First-principles data

## orthorhombic Cs2ZrPAs (Immm, #71), (100) slab, 10.4-Å-thick slab
DFT-PBE results
E_surf: 0.20 J/m^2

## trigonal ZrNbMo2S8 (P3m1, #156), Sb dopant on a Mo site (Sb_Mo) (site 2 of 2), 1-in-6 replacement
MACE-MPA-0 (machine-learned potential) results
remark: doubtful: it includes the strain energy of another functional's geometry
substitutional energy: 4.53 eV